DFT results

* Zr₄MoN₄ (I4/m), +1.5% (001) biaxial strain: DFT (PBEsol) mean atomic volume 13 Å³/atom